Simulation summary

P on Hf's site in monoclinic HfO2 (P21/c) (charge -1, P relaxed off the site, no free-carrier scattering, 1e20 defects/cm³, averaged over directions) was studied in PBEsol (partly with r2SCAN force constants) + T-matrix and Boltzmann transport (remark: the same calculation in r2SCAN missed its lab check on dopants that give free carriers; the defect's scattering is probably a little low; the host's anharmonic force constants fit less well than usual), where its LTC at 300 K with the defect modelled solely by changes in interatomic force constants equals 10.9 W m-1 K-1.
Within detailed balance with unit sticking on rev-vdW-DF2, c-C(CH3)CH2CH2CHCHCH/Mo(110) (remark: this method missed its lab check on binding energies) is found to have a log10 of the desorption rate constant in s⁻¹ at 200 °C of -9.5, a log10 of the desorption rate constant in s⁻¹ at 300 °C of -4.5 and a log10 of the desorption rate constant in s⁻¹ at 400 °C of -1.1.
a GaSe-type AlTe monolayer on a polar α-In2Se3 monolayer (1×1 on 1×1 cells, the polar layer strained to fit, the polar layer's dipole towards GaSe-type AlTe, which lies on its fourfold side) was studied in r2SCAN+rVV10 (remark: not checked against measurements), where its top of the valence band at 0.33 of the distance from Γ to M referred to the vacuum level above equals -5.334 eV, its VBM weight on layer 1 from the bottom equals 100 %, its VBM weight on layer 2 from the bottom equals 0.00 %, its Γ-valley conduction band edge E_c relative to the vacuum level on the upper side equals -4.049 eV, its CBM weight on layer 1 from the bottom equals 88 % and its CBM weight on layer 2 from the bottom equals 12 %.
Within B2GP-PLYP-D3(BJ)//ωB97X-D3(BJ), the gas-phase dissociation ZnMe(GeH3) → Zn(GeH3) + CH3 (remark: not checked against measurements) is found to have a bond strength (BDE, 0 K) of 2.92 eV.
The reaction Cl* + H* → HCl (ligand's removal by adsorbed hydrogen; following HCl → Cl* + H*) on clean Ru(0001) (cell cross-section 1.01 nm² parallel to the surface) was studied in RPBE//r2SCAN+rVV10 (remark: not checked against measurements), where its energy change of reaction, final state = separated products equals 1.63 eV, its ΔE_rxn (adsorbed products, before desorption) equals 1.77 eV and its ΔE_des of the gaseous product equals -0.14 eV.
H2Se adsorbate on the clean (111) surface of rhodium (coverage 1.01 × 10¹⁴ cm⁻², molecular state) was studied in rev-vdW-DF2 (remark: at best metastable, as a reacted form is lower in r2SCAN+rVV10), where its length of the shortest adsorbate-to-surface Se-Rh bond equals 2.43 angstrom.
A free-standing 0.48 nm diameter [0001] nanowire of MoP (P-6m2) (4 atoms per repeat, as Mo2P2) was studied in RPBE on rescaled r2SCAN geometries (remark: not checked against measurements; partly reconstructed from the ideal cut), where its energy ΔE above the bulk crystalline phase (T = 0 K) equals 1.391 eV/atom and its surface excess energy based on nominal area at 0 K equals 1.83 J m-2.
The reaction Co* + 2 Cl* + TMEDA(g) → CoCl2(TMEDA)(g) (TMEDA = tetramethylethylenediamine) at the added Co atom (originally bonded to 4 Cl) on (10-14) CoCl2 with one additional CoCl2 unit (simulation cell with a 1.49 nm² cross-section parallel to the surface) was studied in rev-vdW-DF2//r2SCAN+rVV10 (remark: not checked against measurements), where its overall reaction energy per atom removed equals -0.83 eV.
Within r2SCAN + T-matrix and Boltzmann transport, a Ni_B center in cubic BAs (charge state -1, 2 unpaired electrons, free-carrier scattering neglected, defect concentration 1 × 10²⁰ cm⁻³, T = 300 K, RTA) (remark: this method missed its lab check on dopants that give free carriers; leaves out scattering by the defect's spin or reorientation) is found to have a frequency below which phonons contribute 50% of κ_L of 5.3 THz and a phonon MFP Λ at κ_cum/κ_L = 50% of 80 nm.
Interstitial N in alpha-quartz SiO2 (P3221) (charge 0, spin 1/2, about C1 symmetry, nucleus: Si with 4 O at 1.61 to 1.62 Å, 2.74 Å from the atom with the most spin) was studied in DFT-HSE06 (remark: the isotropic part lacks core polarization), where its ²⁹Si a_iso equals 0.72 MHz and its A_dip(²⁹Si) (A∥ = A_iso + 2A_dip) equals -0.54 MHz.
The reaction AlI2* + F* + HI(g) → AlI3* + HF(g) at a top Al atom (originally bonded to 4 F and 2 O) on non-crystalline AlOF (restructured surface, 1.39 nm² supercell) was studied in ωB97M-V//r2SCAN+rVV10 (remark: not checked against measurements; a state may be metastable; one site of one small amorphous model), where its ligand-uptake reaction energy equals 1.52 eV.
Within DFT-PBEsol, the band of the wag of NH2 bonded to two Si (mixed with the twist of NH2 bonded to two Si; one mode per cell) at the reacting site after the step N-H* + MoCl5 → N-MoCl4* + HCl on β-phase Si3N4 (0001) surface with areal densities of 6.0 NH2/nm² and 6.0 NH/nm² (cell covering 1.5 square nanometres) (remark: not checked against measurements; the product may have lower forms) is found to have an infrared band strength per cell for out-of-plane polarisation of 12 km/mol.